First-principles data

trigonal zinc silicide Zn₄Si (P3̄m1) / DFT (r2SCAN) / theoretical E_gap: 0.00 eV